| formula | case | theory | result |
|---|---|---|---|
| aqueous [AsO2(HPO4)(OH)]²⁻ | tetrahedral, singlet, ligand bound by 1 phosphoryl O, protonated at phosphoryl O; ligand, in any protonation state: phosphate | B3LYP-D4/C-PCM with no outer waters | internuclear distance between the most positively charged H and the O bonded to it 0.993 Å; ZPVE 125.2 kJ mol⁻¹; coordination number of arsenic 4 |
| aqueous [Au(CH3N5)(OH)2(H2O)]⁺ | square planar, singlet, ligand bound by 1 ring N, protonated at ring N; ligand, in any protonation state: 5-aminotetrazolate | B3LYP-D4/C-PCM with no outer waters | internuclear distance between the most positively charged H and the O bonded to it 0.977 Å; ZPVE 311.8 kJ mol⁻¹; coordination number of gold 4 |
| [WF3(OH)3]²⁻ in aqueous solution | octahedral structure, 2S + 1 = 3 | B3LYP-D4/C-PCM with no outer waters | internuclear distance between the most positively charged H and the O bonded to it 0.970 Å; ZPVE 113.2 kJ mol⁻¹; coordination number of tungsten 6 |
| aqueous [MoO2(C2HO4)(C2H2O4)(C2O4)]⁻ ion | distorted octahedral, singlet, ligand bound by 4 carboxyl O, protonated at carboxyl O ×3; ligand, in any protonation state: oxalate | B3LYP-D4/C-PCM with no outer waters | internuclear distance between the most positively charged H and the O bonded to it 0.978 Å; ZPVE 316.9 kJ mol⁻¹; coordination number of molybdenum 6 |
| aqueous [Zn(C10H13N2O8)]⁻ ion | distorted octahedral, singlet, ligand bound by 2 amine N and 4 carboxyl O, protonated at carboxyl O; ligand, in any protonation state: ethylenediaminetetraacetate | B3LYP-D4/C-PCM with no outer waters | internuclear distance between the most positively charged H and the O bonded to it 0.977 Å; ZPVE 655.2 kJ mol⁻¹; coordination number of zinc 6 |
| water-solvated [Te(C2H3O2)(OH)3(H2O)] complex | distorted square pyramidal, singlet, ligand bound by 1 carboxyl O; ligand, in any protonation state: acetate | B3LYP-D4/C-PCM with no outer waters | internuclear distance between the most positively charged H and the O bonded to it 0.971 Å; ZPVE 298.4 kJ mol⁻¹; coordination number of tellurium 5 |
| aqueous [Ti(C4H4O6)(H2O)4]⁺ | octahedral, doublet, ligand bound by 1 alcohol O and 1 carboxyl O, protonated at alcohol O and carboxyl O; ligand, in any protonation state: L-tartrate | B3LYP-D4/C-PCM with no outer waters | internuclear distance between the most positively charged H and the O bonded to it 0.971 Å; ZPVE 501.0 kJ mol⁻¹; coordination number of titanium 6 |
| [Au(C3H2O4)(OH)]²⁻ in aqueous solution | linear, singlet, ligand bound by 1 carboxyl O; ligand, in any protonation state: malonate | B3LYP-D4/C-PCM with no outer waters | internuclear distance between the most positively charged H and the O bonded to it 0.969 Å; ZPVE 172.0 kJ mol⁻¹; coordination number of gold 2 |
| aqueous [Sn(C2O4)(OH)3(H2O)]⁻ | distorted octahedral, singlet, ligand bound by 2 carboxyl O; ligand, in any protonation state: oxalate | B3LYP-D4/C-PCM with no outer waters | internuclear distance between the most positively charged H and the O bonded to it 0.973 Å; ZPVE 233.9 kJ mol⁻¹; coordination number of tin 6 |
| water-solvated [WF(OH)3(H2O)2] complex | distorted-octahedral geometry, triplet state | B3LYP-D4/C-PCM with no outer waters | internuclear distance between the most positively charged H and the O bonded to it 0.973 Å; ZPVE 240.2 kJ mol⁻¹; coordination number of tungsten 6 |
| aqueous [Pb(C2HO4)(H2O)2]⁺ | distorted seesaw, singlet, ligand bound by 2 carboxyl O, protonated at carboxyl O; ligand, in any protonation state: oxalate | B3LYP-D4/C-PCM with no outer waters | internuclear distance between the most positively charged H and the O bonded to it 0.983 Å; ZPVE 223.4 kJ mol⁻¹; coordination number of lead 4 |
| aqueous [Cr(C6H4O2)2(H2O)2]⁻ ion | octahedral, quartet, ligand bound by 4 phenolic O; ligand, in any protonation state: catecholate | B3LYP-D4/C-PCM with no outer waters | internuclear distance between the most positively charged H and the O bonded to it 0.972 Å; ZPVE 587.4 kJ mol⁻¹; coordination number of chromium 6 |
| aqueous [TeO2(H3SiO4)(OH)3]²⁻ | octahedral, singlet, ligand bound by 1 O, protonated at O ×3; ligand, in any protonation state: silicate | B3LYP-D4/C-PCM with no outer waters | internuclear distance between the most positively charged H and the O bonded to it 0.969 Å; ZPVE 244.3 kJ mol⁻¹; coordination number of tellurium 6 |
| aqueous [V(C2O4)(H2O)4]⁺ | octahedral, triplet, ligand bound by 2 carboxyl O; ligand, in any protonation state: oxalate | B3LYP-D4/C-PCM with no outer waters | internuclear distance between the most positively charged H and the O bonded to it 0.972 Å; ZPVE 331.9 kJ mol⁻¹; coordination number of vanadium 6 |
| aqueous [TiCl(OH)3(H2O)2]⁻ ion | distorted O_h, 2S+1 = 2 | B3LYP-D4/C-PCM with no outer waters | internuclear distance between the most positively charged H and the O bonded to it 0.971 Å; ZPVE 227.2 kJ mol⁻¹; coordination number of titanium 6 |
| aqueous [Ce(C4H4O4)(H2O)8]⁺ | capped square antiprismatic, doublet, ligand bound by 1 carboxyl O; ligand, in any protonation state: succinate | B3LYP-D4/C-PCM with no outer waters | internuclear distance between the most positively charged H and the O bonded to it 0.970 Å; ZPVE 724.1 kJ mol⁻¹; coordination number of cerium 9 |
| aqueous [Y(C2H3O2)2(H2O)5]⁺ | tricapped trigonal prismatic, singlet, ligand bound by 4 carboxyl O; ligand, in any protonation state: acetate | B3LYP-D4/C-PCM with no outer waters | internuclear distance between the most positively charged H and the O bonded to it 0.971 Å; ZPVE 580.0 kJ mol⁻¹; coordination number of yttrium 9 |
| aqueous [ReO3(C2HO4)(H2O)2] | distorted octahedral, singlet, ligand bound by 1 carboxyl O, protonated at carboxyl O; ligand, in any protonation state: oxalate | B3LYP-D4/C-PCM with no outer waters | internuclear distance between the most positively charged H and the O bonded to it 0.974 Å; ZPVE 259.1 kJ mol⁻¹; coordination number of rhenium 6 |
| aqueous [Cu(C10H13N2O8)(H2O)]²⁻ | distorted tetrahedral, singlet, ligand bound by 1 amine N and 2 carboxyl O, protonated at amine N; ligand, in any protonation state: ethylenediaminetetraacetate | B3LYP-D4/C-PCM with no outer waters | internuclear distance between the most positively charged H and the O bonded to it 0.989 Å; ZPVE 720.1 kJ mol⁻¹; coordination number of copper 4 |
| [GeF(H2O)2]+ (solvent: water) | trigonal-pyramidal shape, multiplicity 1 | B3LYP-D4/C-PCM with no outer waters | internuclear distance between the most positively charged H and the O bonded to it 0.976 Å; ZPVE 134.0 kJ mol⁻¹; coordination number of germanium 3 |
| [Ge(H2PO4)(H2O)3]+ (solvent: water) | seesaw, singlet, ligand bound by 1 phosphoryl O, protonated at phosphoryl O ×2; ligand, in any protonation state: phosphate | B3LYP-D4/C-PCM with no outer waters | internuclear distance between the most positively charged H and the O bonded to it 0.975 Å; ZPVE 296.7 kJ mol⁻¹; coordination number of germanium 4 |